DFT results

| Compound | Space group | Functional | Remark | Alloy formation enthalpy from the Cc parent compounds Be2LaYO5 and Be2LaScO5 [meV atom⁻¹] |
|---|---|---|---|---|
| Be4La2YScO10 | P1 | revTPSS | doubtful: it includes the strain energy of another functional's geometry | 7.428 |